DFT results

fluorosilicate glass (SiOF) with 7% F (modelled as Si36F8O68), reaction Si-F + H2S → Si-SH + HF of one molecule with one Si-F bond, at one 1.58 Å bond picked as typical, with the attacked Si bonded to F at 1.58, O at 1.60, O at 1.60 and O at 1.62 Å, and the leaving F to 1 Si by transition-state theory on r2SCAN+rVV10 (remark: not checked against measurements; the glass is a bond-switching model; may be several orders of magnitude too high; no tunnelling or back reaction) => log₁₀ of the elementary-step rate constant in s⁻¹ once the molecule has reached the bond, at 25 °C -24.7, common logarithm of the rate per bond in s⁻¹ at sorption equilibrium with 1 bar of gas at 25 °C -24.8
outward migration of H at the Si-terminated (011) surface of MnP-type RhSi, axes b < a < c, the most weakly bound atom of an adsorbed layer of 10.1 H atoms/nm² (8 per cell), with the others left on the surface, from its most stable site 2.15 to 4.3 Å deep to that up to 2.15 Å deep, no tunneling by RPBE + harmonic transition-state theory on rescaled rev-vdW-DF2 geometries and vibrations (remark: not checked against measurements) => log₁₀ rate constant (s⁻¹) at 200 °C 9.8, log₁₀ rate constant (s⁻¹) at 300 °C 10.4, log₁₀ rate constant (s⁻¹) at 400 °C 10.9
inward diffusion of F at the Ni/Si-terminated NiSi(111) surface, axes b < a < c, the most weakly bound atom of an adsorbed layer of 10.4 F atoms/nm² (8 per cell), with the others left on the surface, from its most stable site on the surface to that up to 2.15 Å deep by r2SCAN+rVV10 + harmonic transition-state theory on rescaled rev-vdW-DF2 geometries and vibrations (remark: not checked against measurements; metastable, as a structure with a displaced host atom lies lower; the saddle leads to a state with another adatom moved) => log₁₀ rate constant (s⁻¹) at 200 °C -24.9, log₁₀ rate constant (s⁻¹) at 300 °C -18.3, log₁₀ rate constant (s⁻¹) at 400 °C -13.7
out-diffusion of H toward the Mo/Si-terminated t-MoSi2(110) surface, hydrogen coverage 1.9 nm⁻², from the most favorable site 2.15–4.3 Å beneath the surface to the most favorable one at most 2.15 Å beneath it, neglecting quantum tunneling by r2SCAN+rVV10 + harmonic transition-state theory on rescaled rev-vdW-DF2 geometries and vibrations (remark: not checked against measurements) => log₁₀ rate constant (s⁻¹) at 200 °C 8.0, log₁₀ rate constant (s⁻¹) at 300 °C 8.9, log₁₀ rate constant (s⁻¹) at 400 °C 9.5